Simulation summary

Q: What does r2SCAN meta-GGA give for Sc2Ga8Al (space group P4/mmm, No. 123)?
A: The lattice constant a is 4.003 Å and the c is 12.08 Å.

Q: What does r2SCAN meta-GGA give for nickel on the rhodium site (Ni_Rh) (next to 4 Mg, 6 Rh and 4 Ti) in MgTi2Rh3 (space group P4/mmm, No. 123) (1 out of 12)?
A: The lattice constant a is 3.100 Å, the c is 9.231 Å, the average distance from the impurity site to the 14 nearest atoms is 2.853 Å and the per-atom volume change ΔV/V0 is -0.413 %.